| crystal | symmetry | system | theory | remark | result |
|---|---|---|---|---|---|
| Sr-Ca-Cd compound SrCaCd$_{2}$ | No. 225 | - | PBEsol | - | ΔH$_{f}$ -0.32 eV/atom |
| potassium scandium indium chloride (K$_{2}$ScInCl$_{6}$) | No. 148 | - | LDA | doubtful | m$_{e}$* 1.40 m_0 |
| magnesium hexafluorotitanate | No. 225 | - | PET-MAD-S 1.6 (machine-learned potential) | - | volume 14.2 Å³/atom |
| AuGaTe2 | I-42d | on the lattice of AuInTe2 | HSEsol | - | calculated band gap 0.00 eV |
| magnesium mercury zinc telluride (MgHg$_{2}$ZnTe$_{4}$) | No. 25 | - | r2SCAN | - | volume 33.2 Å³/atom |
| Cd$_{4}$ZnSeTe$_{4}$ | No. 119 | - | PET-MAD-S 1.6 (machine-learned potential) | - | elastic tensor component C$_{44}$ 20.72 GPa; Poisson's ratio ν$_{H}$ in the Hill approximation 0.335; polycrystalline longitudinal sound velocity 3.300 km s⁻¹; transverse elastic wave velocity in the polycrystal 1.642 km s⁻¹; Debye characteristic temperature from elastic data 171.9 K |
| titanium tantalum germanide (TiTaGe) | No. 129 | - | PBEsol | - | ΔH$_{f}$ -0.49 eV/atom |
| CaAg2InS4 | I-42m | - | BEEF-vdW | - | calculated band gap 0.00 eV |
| Ti-Zn-Ir compound TiZnIr$_{2}$ | No. 123 | - | PBEsol | - | D$_{calc}$ 14.87 g/cm³; mean NN distance 2.632 angstrom; average nearest-neighbor distance around Ir (CN = 12) 2.724 angstrom; average nearest-neighbor distance around Zn (CN = 12) 2.724 angstrom |
| Ge$_{4}$C | No. 160 | biaxially strained by +1% in the (0001) plane | PET-OMat-S (machine-learned potential) | - | lowest optical-branch frequency at the BZ center (negative for an imaginary mode) 48.79 cm-1 |
| Ge$_{2}$BiSbSe$_{5}$ | No. 160 | - | rVV10 | doubtful: the gap is so narrow that the bands may be crossed or inverted | calculated band gap 0.11 eV |
| Ta-W-Ru compound Ta$_{2}$W$_{3}$Ru$_{2}$ | No. 166 | - | BEEF-vdW | - | volume 16.2 Å³/atom |
| Nb-Pt-Ag compound Nb$_{6}$PtAg | No. 200 | - | optB88-vdW | - | volume 17.8 Å³/atom |
| Ta-Ni-Al compound Ta$_{2}$NiAl$_{3}$ | No. 194 | under an applied pressure of 20 GPa | HSE06 | - | calculated band gap 0.00 eV |
| Ir-In-Al compound Ir$_{3}$InAl$_{2}$ | No. 123 | - | HSE06 | - | calculated band gap 0.00 eV |
| Hg$_{4}$SiGe$_{3}$Te$_{4}$ | No. 156 | -2.25% biaxial strain parallel to (0001), zero out-of-plane strain | r2SCAN | - | calculated band gap 0.00 eV |
| cadmium mercury selenide (Cd$_{2}$HgSe$_{3}$) | No. 9 | +1.5% biaxial strain parallel to (001), zero out-of-plane strain | r2SCAN | - | mean NN distance 2.681 angstrom; d$_{min}$(Hg–first shell) 2.699 angstrom; longest Hg–neighbour distance in the first coordination sphere 2.709 angstrom |
| Sc-Ti-Mn compound ScTiMn$_{4}$ | No. 216 | biaxially strained by -2% in the (111) plane | r2SCAN | doubtful | volume 13.6 Å³/atom |
| Hf$_{2}$V$_{2}$CN$_{3}$ | No. 65 | - | optPBE-vdW | - | density of states within about 0.2 eV of the Fermi energy 0.559 states/eV per atom |
| Ba$_{2}$CdSe$_{2}$F$_{2}$ | No. 115 | - | LDA | - | volume 23.5 Å³/atom |
| barium nickel arsenide (BaNiAs) | No. 187 | - | HSE06 | - | Debye characteristic temperature from elastic data 236.8 K |
| cubic boron arsenide | No. 216 | +2.25% [110]/[001] shear strain | PBEsol on HSE06 bands+SOC | - | μ$_{n}$ (directional avg., T = 300 K) 1189 cm² V⁻¹ s⁻¹; 300 K hole mobility μ$_{p}$, avg. over crystal directions 4458 cm² V⁻¹ s⁻¹ |
| Ba-Sr-Mg compound BaSr$_{2}$Mg | No. 99 | using the BaSr$_{2}$Zn cell parameters | r2SCAN | - | intrinsic resistivity at 300 K 56.6 uOhm cm |
| Zn$_{4}$TeSeCl$_{4}$ | No. 12 | - | r²SCAN+D3(BJ) | doubtful: the cell and its end members may not have kept one structure | formation energy referenced to the P$\bar{3}$m1 phases of Zn$_{2}$SeCl$_{2}$ and Zn$_{2}$TeCl$_{2}$ 15.59 meV per atom |